DFT results

## ordered Ba0.5Sr0.5HfO3 (P4/mmm), applied [110]–[001] shear of +3%
r²SCAN results
strain energy: 3.738 meV atom⁻¹
shear component of the stress tensor: 2.828 GPa

## TiTaSi2 (R-3m), ε_biax = +2% in the (0001) plane, all other strains zero
MACE-MPA-0 (machine-learned potential) results
strain energy: 10.41 meV atom⁻¹
average in-plane stress (tensile positive): 4.901 GPa

## Si5CGe4 (Imm2), ε_biax = +1% in the (001) plane
r²SCAN+rVV10 results
strain energy: 2.120 meV atom⁻¹
average in-plane stress (tensile positive): 1.811 GPa

## ZnTe, ε_biax = +3% in the (001) plane
GGA-PBE results
strain energy: 9.589 meV atom⁻¹
average in-plane stress (tensile positive): 1.669 GPa

## ordered PbSnS1.5Se0.5 (R3m), applied [0001]–[1-100] shear of +3.6%
DFT-LDA results
strain energy: 5.109 meV atom⁻¹
shear component of the stress tensor: 1.728 GPa

## monoclinic TiO (C2/m), -3% biaxial strain in the (001) plane
GGA-PBE results
strain energy: 26.94 meV atom⁻¹
average in-plane stress (tensile positive): -13.87 GPa

## IrO2 (Pa-3), ε_biax = +1% in the (111) plane
PET-OMat-S (machine-learned potential) results
strain energy: 3.176 meV atom⁻¹
average in-plane stress (tensile positive): 5.048 GPa

## FeZn13 (C2/m), ε_biax = +1.6% in the (001) plane, all other strains zero
GGA-PBEsol results
remark: doubtful
strain energy: 4.820 meV atom⁻¹